Calculations on a defect pair of the H interstitial and Ta on the Hf site in monoclinic hafnium dioxide in P2_1/c (spin state with total moment 0 μB for defect charge +2 and 1 μB for defect charge +1, metastable form of the defect at charge +1) with DD-r2SCAN + one-dimensional multiphonon theory with HSE06 coupling (remark: one charge is never the lowest (negative U); the pair isn't bound at some charges; from an extrapolated curve; near or past the s-wave limit, so it only shows fast capture; such values missed their lab check badly, and real capture can be far faster) yield a direct NMP electron capture cross section, 300 K, charge state +2 of 9.3e-15 cm². Calculations on a defect pair of a vacancy on the C sublattice and a Si-on-C antisite defect in 4H-carborundum (kk configuration on C sites, total magnetic moment 0 μ_B for q = +2 and 1 μ_B for q = +1) with DD-r2SCAN + one-dimensional multiphonon theory with HSE06 coupling (remark: such values missed their lab check badly, and real capture can be far faster) yield a direct non-radiative multiphonon capture cross-section for holes at room temperature, defect initially in charge state +1 of 8.6e-20 cm².